- ruthenium (P6_3/mmc), S on Ru's site at the top of the slip by 1/3[1-100] on (0001): r²SCAN (remark: not checked against measurements; the reference site may not be converged; a lower structure may be missing) ΔE_seg (site adjacent to the fault plane, nearest position, negative = segregation favored) -0.921 eV, Δγ per 1% of sites (dilute random solution estimate) -56.8 mJ/m²
- gaseous Se(OH), name: hydroxoselenium: ωB97X-D3(BJ) d(Se–O) 1.773 angstrom
- CH3C(O)NCH adsorbed on the Ir (111) facet: rev-vdW-DF2 nearest surface Ir distance from adsorbate C 2.01 angstrom, nearest surface Ir distance from adsorbate N 2.09 angstrom, nearest surface Ir distance from adsorbate O 2.15 angstrom, max. C-H bond length (adsorbate) 1.10 angstrom, max. C-N bond length (adsorbate) 1.40 angstrom, d_C–C of the adsorbed species 1.49 angstrom
- beta-silicon nitride (P6_3/m), point defect Hg_Si, total magnetic moment 1 μB for q = -1 and 0 μB for q = -2: HSE06 (remark: such barriers missed their lab check, and real ones can be far lower) Eb (Marcus), hole capture, q = -2 0.44 eV